{"formula": "Sb7O5F11", "sg": "C2, #5", "xc": "GW (G₀W₀@HSE06)", "computed smallest direct gap [eV]": 5.894}
{"formula": "Ge2N2O", "sg": "Cmc21, #36", "case": "uniaxial strain ∥ [010]: -1%", "xc": "PBEsol", "longest distance from Ge to its first shell of neighbours [Å]": 1.834, "mean transverse strain [%]": 0.128}
{"formula": "tetragonal scheelite BiVO4", "sg": "I41/a", "case": "+1.6% biaxial strain in the (001) plane", "xc": "HSE06", "strain normal to the (001) plane [%]": -1.697}
{"formula": "1T-SiTe2", "sg": "P-3m1", "case": "+3% uniaxial strain along [11-20], other dimensions held", "xc": "rVV10", "density of states within about 0.2 eV of the Fermi level [states/eV per atom]": 0.548, "mean Fermi velocity [10⁵ m/s]": 4.439, "energy relative to the unstrained cell [meV/atom]": 5.477, "uniaxial stress, positive in tension [GPa]": 1.899}
{"formula": "CaCdMg4Cu4", "sg": "P-1, #2", "xc": "LDA", "density of states within about 0.2 eV of the Fermi level [states/eV per atom]": 0.422}
{"formula": "ZnInGaSe3Te", "sg": "P1", "xc": "HSE06", "longest distance from Se to its first shell of neighbours [Å]": 2.615}
{"formula": "Mg2HgBN3", "sg": "I4/mmm", "xc": "PBEsol", "density [g/cm³]": 5.953, "mean distance to the nearest neighbour [Å]": 1.824, "lattice constant a [Å]": 4.526, "lattice constant c [Å]": 16.45, "mean distance from the Hg site to its first shell of neighbours [Å]": 2.168}
{"formula": "HfTiAg10", "sg": "I4/mmm, #139", "case": "uniaxial strain ∥ [001]: +0.5%", "xc": "PBEsol", "volume [Å³ per atom]": 16.9}
{"formula": "B5PAs3Sb", "sg": "R3m, #160", "xc": "HSE06", "formation energy [eV per atom]": -0.04}
{"formula": "ZrPd5Zn", "sg": "P4/mmm, #123", "xc": "MACE-MPA-0 (machine-learned potential)", "lowest optical phonon at the zone centre (negative if imaginary) [cm⁻¹]": 93.89}
{"formula": "Mo3Sb", "sg": "Pm-3n, #223", "xc": "HSE06", "density of states within about 0.2 eV of the Fermi level [states/eV per atom]": 0.394}
{"formula": "Mo2Si", "sg": "P-31m, #162", "case": "+1.5% (0001) biaxial strain", "xc": "r2SCAN", "lattice constant a [Å]": 5.952, "lattice constant c [Å]": 5.232, "density [g/cm³]": 6.828, "mean distance to the nearest neighbour [Å]": 2.408, "shortest distance from Si to its first shell of neighbours [Å]": 2.467, "longest distance from Si to its first shell of neighbours [Å]": 2.504}
{"formula": "SiGe4C3", "sg": "I-42m", "case": "+3% biaxial strain in the (100) plane", "xc": "LDA+SOC", "computed smallest direct gap [eV]": 0.228}
{"formula": "Mn5Fe2Pd7", "sg": "P4/mmm, #123", "case": "same cell size and shape as Mn5Fe2Ni7", "xc": "r2SCAN", "magnetic moment [μB per atom]": 2.06}
{"formula": "Ga4Al3As7", "sg": "R3, #146", "case": "at 2 GPa", "xc": "B3LYP", "remark": "doubtful: the result may owe much to the strain of another method's geometry", "computed smallest direct gap [eV]": 2.490}
{"formula": "Al4GaN4As", "sg": "I-4m2, #119", "xc": "SCAN", "computed band gap [eV]": 0.00}